Calculated properties

According to HSE06-D3(BJ)//r2SCAN+rVV10 with a CCSD(T) cluster correction, the etch step (*N)2(*NH)Si(OH) + HF(g) + NH3(g) → (*N)(*NH)SiF(OH) + *NH + NH3(g) (HF breaking the Si-N back bond (to *N), with NH3 as the proton's relay) on (0001)-oriented β-Si3N4 covered by OH and NH species at respective areal densities of 6.0 and 6.0 per nm² (periodic slab with a lateral area of 1.50 nm²) (remark: r2SCAN+rVV10 missed its lab check on barriers; a higher saddle may lie on the way; the saddle covers only a later part of the step; the surface is metastable, as it has a lower form) has a transition-state energy (relative to the separated reactants) of 0.35 eV.

According to r2SCAN on r2SCAN+rVV10 geometries, the reaction Si-F + H2S → Si-SH + HF of one molecule with one Si-F bond in fluorosilicate glass (SiOF) with 7% F (modelled as Si36F8O68) (at one 1.58 Å bond picked as typical, with the attacked Si bonded to F at 1.58, O at 1.61, O at 1.61 and O at 1.61 Å, and the leaving F to 1 Si) (remark: barely checked against measurements; the glass is a bond-switching model; probably about 0.2 eV too low, to judge by coupled cluster on molecules) has a transition-state energy (relative to the free gas and the empty glass) of 2.11 eV and an activation barrier (from the molecule's lowest state beside the bond) of 1.04 eV.

At the rev-vdW-DF2 on r2SCAN+rVV10 geometries level, the reaction Mg-O + NH3 → Mg-NH2 + H-O of one molecule with one Mg-O bond in CaMgSi2O6 with an amorphous structure (at one 1.97 Å Mg–O bond chosen for a low-energy product, with the attacked Mg bonded to 4 O and the leaving O bonded to 1 Si and 2 Mg at 112° and 125° to the bond) (remark: barely checked against measurements; a learned potential made the glass; other bonds change too; probably about 0.2 eV too low, to judge by coupled cluster on molecules; the search is unsure in glasses with a metal; the attacked bond doesn't fully break) shows a transition-state energy (relative to the free gas and the empty glass) of 1.19 eV.

According to r2SCAN+rVV10, the reaction B-N + H2S → B-SH + H-N of one molecule with one B-N bond in sp²-hybridized amorphous BN (one bond chosen for a low-lying TS, d(B–N) = 1.41 Å, ∠B–N–B = 112° and 123° from this bond, 3 N on the attacked B, 3 B on the leaving N) (remark: barely checked against measurements; the glass is a bond-switching model; other bonds change too; probably about 0.2 eV too low, to judge by coupled cluster on molecules; the highest of 2 saddles; the attacked bond doesn't fully break) has a transition-state energy (relative to the free gas and the empty glass) of 0.24 eV and an activation barrier (from the molecule's lowest state beside the bond) of 0.75 eV.

At the r2SCAN on r2SCAN+rVV10 geometries level, the reaction Si-O + NH3 → Si-NH2 + H-O of one molecule with one Si-O bond in Zn2SiO4 with an amorphous structure (at one typical 1.63 Å bond of the attacked SiO4 unit, leaving O shared by 1 Si and 2 Zn, its other bonds at 124° and 129° to this one) (remark: barely checked against measurements; a learned potential made the glass; other bonds change too; probably about 0.2 eV too low, to judge by coupled cluster on molecules; the search is unsure in glasses with a metal; the attacked bond doesn't fully break; counted from a lower form of the glass) shows a transition-state energy (relative to the free gas and the empty glass) of 2.19 eV.

At the RPBE//r2SCAN+rVV10 level, the reaction O-SnMe(NMe2)2* + O3 → O-Sn(NMe2)2(OOOMe)* (oxidant's insertion; following O-H* + SnMe(NMe2)3 → O-SnMe(NMe2)2* + HNMe2; the grafted Sn is bonded to one O of the surface) on α-cristobalite SiO2(101) with 4.9 single Si-OH groups per nm² (1.63 nm² slab cell) (remark: not checked against measurements; a spin crossing wasn't calculated; a structure isn't fully relaxed; its electronic state is in doubt; one determinant describes ozone poorly) shows a transition-state energy (relative to the separated reactants) of 0.78 eV and a reverse barrier of 2.14 eV.

According to r2SCAN+rVV10, the reaction Si-H + H2S → Si-SH + H2 of one molecule with one Si-H bond in hydrogenated a-SiC containing 42 atom % H (Si40C44H60 supercell) (at a representative 1.48 Å bond, Si site with 1 H, 1 C and 2 Si, departing H bonded to 1 Si) (remark: barely checked against measurements; the glass is a bond-switching model; probably about 0.2 eV too low, to judge by coupled cluster on molecules) has a transition-state energy (relative to the free gas and the empty glass) of 2.49 eV and an activation barrier (from the molecule's lowest state beside the bond) of 2.41 eV.

At the HSE06-D3(BJ)//r2SCAN+rVV10 level, the reaction O-H* + InMe3 → O-InMe2* + CH4 (first ligand exchange) on hydroxylated m-ZrO2(-111) surface bearing 2.3 terminal and 2.3 bridging OH plus 2.3 H2O per nm² (1.33 nm² slab cell) (remark: r2SCAN+rVV10 missed its lab check on barriers) shows a transition-state energy (relative to the separated reactants) of -0.47 eV and a reverse barrier (from the adsorbed products) of 2.00 eV.

At the r2SCAN on r2SCAN+rVV10 geometries level, the reaction Mg-O + HF → Mg-F + H-O of one molecule with one Mg-O bond in amorphous MgAl2O4 (at one 2.01 Å bond picked for a low transition state, with the attacked Mg bonded to 5 O, and the leaving O to 2 Al and 1 Mg at angles of 98° and 151° to the bond) (remark: barely checked against measurements; a learned potential made the glass; probably about 0.2 eV too low, to judge by coupled cluster on molecules; the search is unsure in glasses with a metal; the attacked bond doesn't fully break) shows a transition-state energy (relative to the free gas and the empty glass) of -0.31 eV.

At the r2SCAN+rVV10 level, the reaction Al-N + H2 → Al-H + H-N of one molecule with one Al-N bond in Al3O3N with an amorphous structure (at a 1.85 Å scissile bond chosen as representative, where the attacked aluminum has 2 O and 2 N ligands and the leaving nitrogen binds 4 Al, its other bonds at 85°, 107° and 125° to this one) (remark: barely checked against measurements; a learned potential made the glass; other bonds change too; probably about 0.2 eV too low, to judge by coupled cluster on molecules; the search is unsure in glasses with a metal; the attacked bond doesn't fully break) shows a transition-state energy (relative to the free gas and the empty glass) of 2.63 eV.

According to r2SCAN+rVV10, the reaction Si-O + CH3OH → Si-OCH3 + H-O of one molecule with one Si-O bond in porous OSG (SiCOH) network of composition Si27C18O45H54 with three Si atoms for every two methyl groups (scissile bond of 1.64 Å chosen to give a low-energy transition structure, attacked Si center bearing 3 O and 1 C, departing O 2-fold coordinated by Si with a bond angle of 128°) (remark: barely checked against measurements; the glass is a bond-switching model; probably about 0.2 eV too low, to judge by coupled cluster on molecules) has a transition-state energy (relative to the free gas and the empty glass) of 0.83 eV and an activation barrier (from the molecule's lowest state beside the bond) of 1.29 eV.

According to rev-vdW-DF2//r2SCAN+rVV10, the reaction CH3(g) + H* → CH4(g) (abstraction by a radical) at a surface N adatom on H-covered 2×2 AlN(0001) with adsorbed N adatoms (1.00 nm² slab cell) (remark: r2SCAN+rVV10 missed its lab check on barriers; a higher saddle may lie on the way; the barrier may be largely the molecule's release from another site) has a transition-state energy (relative to the separated reactants) of 0.30 eV and a reverse barrier (from the adsorbed products) of 0.11 eV.

At the r2SCAN+rVV10 level, the reaction Si-N + HCl → Si-Cl + H-N of one molecule with one Si-N bond in Si4O5N2 with an amorphous structure (average of 3 typical bonds) (remark: barely checked against measurements; a learned potential made the glass; probably about 0.2 eV too low, to judge by coupled cluster on molecules; many such bonds gave no path; at some sites the attacked bond doesn't fully break; at some sites a higher saddle may lie on the way) shows a transition-state energy (relative to the free gas and the empty glass) of 1.27 eV and an activation barrier (from the molecule's lowest state beside the bond) of 1.28 eV.

At the r2SCAN+rVV10 level, the reaction Ga-O + H2O → Ga-OH + H-O of one molecule with one Ga-O bond in InGaZnO4 with an amorphous structure (at one typical 1.84 Å bond of the attacked GaO4 unit, leaving O shared by 2 Ga and 1 Zn, its other bonds at 118° and 122° to this one) (remark: barely checked against measurements; a learned potential made the glass; other bonds change too; probably about 0.2 eV too low, to judge by coupled cluster on molecules; the search is unsure in glasses with a metal; the attacked bond doesn't fully break; includes a lasting rearrangement of the glass) shows a transition-state energy (relative to the free gas and the empty glass) of 1.31 eV.

According to r2SCAN on r2SCAN+rVV10 geometries, the reaction B-N + HBr → B-Br + H-N of one molecule with one B-N bond in SiBCN glass (H atomic fraction 8%, model stoichiometry Si28B24N54C8H10) (at one 1.47 Å bond selected for low product energy, attacked B coordinated by 3 N, leaving N by 3 B, B–N–B angles of 96° and 118° to the breaking bond) (remark: barely checked against measurements; the glass is a bond-switching model; this glass's gap and easiest reactions may be those of defects; probably about 0.2 eV too low, to judge by coupled cluster on molecules; the attacked bond doesn't fully break) has a transition-state energy (relative to the free gas and the empty glass) of 1.68 eV and an activation barrier (from the molecule's lowest state beside the bond) of 1.67 eV.

At the r2SCAN+rVV10 level, the reaction Ga-O + NH3 → Ga-NH2 + H-O of one molecule with one Ga-O bond in amorphous Ga2O3 (mean over 3 typical bonds) (remark: barely checked against measurements; a learned potential made the glass; probably about 0.2 eV too low, to judge by coupled cluster on molecules; the search is unsure in glasses with a metal; at some sites the attacked bond doesn't fully break; a higher saddle may lie on the way; at some sites it includes a lasting rearrangement of the glass) shows a transition-state energy (relative to the free gas and the empty glass) of 2.16 eV.

At the r2SCAN+rVV10 level, the reaction Ge-Ge + NH3 → Ge-NH2 + H-Ge of one molecule with one Ge-Ge bond in amorphous GeSe (at one 2.6 Å bond picked as typical, with the attacked Ge bonded to 3 Se and 1 Ge, and the leaving Ge to 2 Se and 1 Ge at angles of 94° and 103° to the bond) (remark: barely checked against measurements; a learned potential made the glass; probably about 0.2 eV too low, to judge by coupled cluster on molecules; the attacked bond doesn't fully break) shows a transition-state energy (relative to the free gas and the empty glass) of 2.27 eV.

At the PBE0-D3(BJ) on r2SCAN+rVV10 geometries level, the reaction Si-Si + H2 → Si-H + H-Si of one molecule with one Si-Si bond in silicon-rich hydrogenated amorphous silicon nitride (SiN:H) with 13% H (modelled as Si52N56H16) (at one 2.26 Å bond picked for a low transition state, with the attacked Si bonded to 3 N and 1 Si, and the leaving Si to 3 N and 1 Si at angles of 96°, 109° and 122° to the bond) (remark: barely checked against measurements; the glass is a bond-switching model; probably about 0.2 eV too low, to judge by coupled cluster on molecules; a higher saddle may lie on the way) shows a transition-state energy (relative to the free gas and the empty glass) of 1.82 eV and an activation barrier (from the molecule's lowest state beside the bond) of 2.01 eV.

According to r2SCAN+rVV10, the reaction S-S + CH3OH → S-OCH3 + H-S of one molecule with one S-S bond in GeS2 with an amorphous structure (at one 2.06 Å bond picked as typical, with the attacked S bonded to 1 S and 1 Ge, and the leaving S to 2 S at an angle of 107° to the bond) (remark: barely checked against measurements; a learned potential made the glass; probably about 0.2 eV too low, to judge by coupled cluster on molecules) has a transition-state energy (relative to the free gas and the empty glass) of 2.93 eV and an activation barrier (from the molecule's lowest state beside the bond) of 3.47 eV.

According to r2SCAN+rVV10, the reaction Zn-O + H2 → Zn-H + H-O of one molecule with one Zn-O bond in ZnSnO3 with an amorphous structure (at a single typical bond 2.07 Å long, where the attacked zinc has 4 Zn–O bonds and the leaving oxygen has 3 O–Zn and 1 O–Sn bonds, the reacting one at 80°, 109° and 125° to the others) (remark: barely checked against measurements; a learned potential made the glass; other bonds change too; probably about 0.2 eV too low, to judge by coupled cluster on molecules; the search is unsure in glasses with a metal; reducing the cations instead may be far more favourable; the energy may include a settling of the glass; a higher saddle may lie on the way) has a transition-state energy (relative to the free gas and the empty glass) of 1.78 eV.

According to rev-vdW-DF2 on r2SCAN+rVV10 geometries, the reaction Sn-O + CH3OH → Sn-OCH3 + H-O of one molecule with one Sn-O bond in SnO2 with an amorphous structure (local geometry of one site selected for a low transition state: Sn–O 1.93 Å, Sn–O–Sn 141°, 5 O nearest neighbours at the attacked Sn, 2 Sn at the leaving O) (remark: barely checked against measurements; a learned potential made the glass; other bonds change too; probably about 0.2 eV too low, to judge by coupled cluster on molecules; the search is unsure in glasses with a metal; the attacked bond doesn't fully break) has a transition-state energy (relative to the free gas and the empty glass) of 2.00 eV and an activation barrier (from the molecule's lowest state beside the bond) of 0.58 eV.

According to rev-vdW-DF2 on r2SCAN+rVV10 geometries, the reaction As-Se + HCl → As-Cl + H-Se of one molecule with one As-Se bond in As2Se3 with an amorphous structure (single typical site: bond length 2.42 Å, As under attack with 3 Se neighbors, departing Se with 2 As neighbors and a bond angle of 100°) (remark: barely checked against measurements; a learned potential made the glass; probably about 0.2 eV too low, to judge by coupled cluster on molecules; a higher saddle may lie on the way) has a transition-state energy (relative to the free gas and the empty glass) of 0.96 eV and an activation barrier (from the molecule's lowest state beside the bond) of 0.20 eV.

At the r2SCAN on r2SCAN+rVV10 geometries level, the reaction Si-C + H2S → Si-SH + H-C of one molecule with one Si-C bond in SiOCN glass (H atomic fraction 11%, model stoichiometry Si40O40N18C10H14) (for cleavage of one typical 1.88 Å bond between the Si under attack (bound to 2 O, 1 N, 1 C) and the departing C (bound to 2 H, 2 Si, at 106°, 106° and 129° to that bond)) (remark: barely checked against measurements; the glass is a bond-switching model; probably about 0.2 eV too low, to judge by coupled cluster on molecules) shows a transition-state energy (relative to the free gas and the empty glass) of 2.79 eV and an activation barrier (from the molecule's lowest state beside the bond) of 1.99 eV.

According to PBE0-D3(BJ) on r2SCAN+rVV10 geometries, the reaction Si-O + NH3 → Si-NH2 + H-O of one molecule with one Si-O bond in TiSi2O6 with an amorphous structure (lowest value found among bonds of this type) (remark: barely checked against measurements; a learned potential made the glass; probably about 0.2 eV too low, to judge by coupled cluster on molecules; the search is unsure in glasses with a metal) has a transition-state energy (relative to the free gas and the empty glass) of -0.18 eV.